Simulation summary

With HSE06 on r2SCAN+rVV10 geometries, we obtain for antipolar Pbca-ZrO₂ with 9.38% of the host cations replaced by lanthanum and 9.38% by vanadium (σ = 0, single SQS configuration, Zr₂₆La₃V₃O₆₄) (remark: not checked against measurements; the polar phase is strongly distorted) an offset of the highest occupied level from that of the polar Pca2_1 phase, aligned at the anions of 0.35 eV and a conduction-band-minimum shift from the polar Pca21 phase's value, anion-aligned of -0.39 eV.
With r²SCAN, we obtain for a Ga atom (neighbours O at 1.83, 1.85 and 1.93 Å; nearest metal Zn at 2.96 Å; 1.9 Å from the defect) with the most spin in its sphere at an O vacancy holding one H (charge 0; as H on metal; the missing O was bonded to 2 Ga and 1 Zn; nearest metals Ga at 1.7 Å, Ga at 1.9 Å, Zn at 2.0 Å, Zn at 3.1 Å and Ga at 3.3 Å) in a-GaZnO (Ga:Zn = 2:1) (remark: a learned potential made the glass; it may ionize in a larger cell; this form is never the stable one in HSE06) an atomic s spin population ρs in the PAW sphere of 0.150 electrons, an atomic p spin population (PAW sphere) of 0.125 electrons and a d contribution to the atomic spin moment inside the PAW sphere of 0.005 electrons.
Calculations on the reaction O-H* + BCl3 + pyridine → O-BCl2* + pyridine·HCl (first ligand exchange) on (101) face of α-cristobalite (SiO₂) bearing 4.9 single silanols (≡Si–OH) per square nanometre (computational cell spanning 1.63 nm^2) with r2SCAN+rVV10 (remark: not checked against measurements) yield a ΔE_coads, both molecules before reaction, negative if bound of -2.28 eV, a reaction energy from separated reactants to separated products of -1.17 eV, a reaction energy from isolated reactants to adsorbed products (before desorption) of -2.62 eV and an energy cost of releasing the product molecule from the surface into the gas phase of 1.45 eV.
Calculations on the gas-phase dissociative electron attachment e⁻ + ScCl2(NMe2) → ScCl(NMe2) + Cl⁻ with B2GP-PLYP-D3(BJ)//ωB97X-D3(BJ) (remark: not checked against measurements) yield a thermodynamic energy threshold E_thr at 0 K of 1.90 eV.
Calculations on selenium-doped R3m InGaZnO₄ with a dopant concentration of 1.4×10²¹ cm⁻³ (11.1% of the gallium sites) (crystalline, separate Ga and Zn layers, periodic dopants (q = 0, site sym. m), undoped r2SCAN cell, w/o SOC) with r²SCAN (remark: not checked against measurements; another form is close in energy, and other methods may prefer it) yield a shift of the valence band maximum on doping, referenced to the host atomic cores of -0.011 eV, a spectral weight PKm(k) of the valence band edge state of 67 %, a selenium character of the valence band edge of 1.0 %, a minority-minus-majority spin splitting of the valence band maximum (VBM) of 0.006 eV, an EC(doped) − EC(undoped) with the host cores aligned of 0.384 eV and a band-unfolding weight of the CBM state of 76 %.
With HSE06 on r2SCAN geometries, we obtain for Pb-doped 4H-SiC (P6₃mc, 1.3×10²¹ cm⁻³, 2.78% of C sites substituted) (periodic supercell, dopant charge state q = 0, h site next to 4 Si, undoped r2SCAN cell parameters, site point group 3m, SOC not included) (remark: not checked against measurements) a theoretical undoped host band gap of 3.137 eV.
Calculations on V_Al near the Al₀.₅Ga₀.₅N/GaN(0001) interface, with the Al₀.₅Ga₀.₅N pseudomorphic (1.0 Å deep in Al₀.₅Ga₀.₅N, from interface 2 (N-polar (0001̄) GaN against Al₀.₅Ga₀.₅N), 4-fold N coordinated) with TASK (remark: one site in one model; a broken-symmetry spin state; the same calculation in HSE06 missed its lab check) yield an effective correlation energy U_eff at charge state 0 of 0.82 eV.
With transition-state theory on RPBE//r2SCAN+rVV10, we obtain for the ligand transfer F* + GaCl3 → Cl* + GaFCl2, which hands Cl to a top In atom (originally bonded to 3 O and 3 F) on fluorinated bixbyite In₂O₃(111) with 3.4 F/nm² (in-plane supercell area: 1.78 nm2) (remark: r2SCAN+rVV10 missed its lab check on barriers; a higher saddle may lie on the way; the reagent may bind far more strongly at the surface's O) a common logarithm of the elementary-step rate constant in s⁻¹ at 150 °C, referenced to the adsorbed state of -6.4, a common logarithm of the elementary-step rate constant in s⁻¹ at 250 °C, referenced to the adsorbed state of -2.9 and a common logarithm of the elementary-step rate constant in s⁻¹ at 350 °C, referenced to the adsorbed state of -0.5.